## Ba2YGaTe5 [Cmc21]
r²SCAN with spin–orbit coupling results
remark: The undoped crystal's own electrons and holes change the coefficient by 10 μV/K or more up to 10¹⁸ per cm³ at 600 K and up to 10¹⁹ at 900 K, and the second set's often at heavier doping and lower temperature too. Those values, of which some even have their sign reversed, hang on the gap, and on giving electrons and holes the same relaxation time. r2SCAN usually makes a gap too narrow. HSE06 gives these bands a gap of 0.82 eV
Seebeck coefficient along a at zero doping and T = 300 K: -634 uV/K
Seebeck coefficient along a at zero doping and T = 600 K: -403 uV/K
Seebeck coefficient along a at zero doping and T = 900 K: -310 uV/K
intrinsic b-axis thermopower at 300 K: 582 uV/K
intrinsic b-axis thermopower at 600 K: 442 uV/K
intrinsic b-axis thermopower at 900 K: 396 uV/K

## RbAuBr₄ [P2₁/c]
r²SCAN+rVV10 results
percent a-axis strain at 1% volumetric strain: 0.22
percent change in lattice parameter b per 1% change in volume: 0.41
percentage change in lattice constant c for a volume change of 1%: 0.29